First-principles data

Formula, Space group, Theory, net magnetic moment μ [Bohr magnetons per atom]
Rb2CrSe3, "Cmcm, #63", r²SCAN+U, 0.33